Simulation summary

pristine copper (111) substrate, C atom (bonded to 3 H and C; one of 12 alike) of intact adsorbed Hf(OtBu)4, surface coverage 0.67 nm⁻² / PBEsol ΔSCF on r²SCAN+rVV10 geometries (remark: its lab check passed, but had no case like this; a charge-transfer final state, so the main line may lie higher) / binding energy of the C 1s photoemission line (zero at the Fermi level, calibrated using one measured line): 284.69 eV
gaseous Fe(CO)3(thf), name: tricarbonyl(tetrahydrofuran)iron / G0W0@ωB97X-D3(BJ)//ωB97X-D3(BJ) (remark: not checked against measurements) / EB of occupied level 25 (numbered from the HOMO, degenerate levels grouped): 21.1 eV / EB of occupied level 26 (numbered from the HOMO, degenerate levels grouped): 24.8 eV / EB of occupied level 27 (numbered from the HOMO, degenerate levels grouped): 25.8 eV / EB of occupied level 28 (numbered from the HOMO, degenerate levels grouped): 33.2 eV / EB of occupied level 29 (numbered from the HOMO, degenerate levels grouped): 33.7 eV
dissociation of adsorbed HCOOH into adsorbed CHOH and O on CO-precovered Ir(111) (7.8 CO per nm²), 1.03 nm² surface supercell / RPBE//rev-vdW-DF2 (remark: the barrier may be too high, as the path starts above the reactants' lowest state; the layer rearranges into a higher form than its reference, and a lower one may exist; the reactant is unbound in this method, so this means little) / reaction barrier measured from the adsorbed reactant: 1.72 eV
NiF2 (bulk) (space group P42/mnm), etch reaction NiF2(s) + H2(g) → NiHF(g) + HF(g) / RPBE//r²SCAN+rVV10 (remark: only r2SCAN+rVV10 has a lab check's verdict; a structure isn't fully relaxed) / overall ΔE per removed atom: 2.52 eV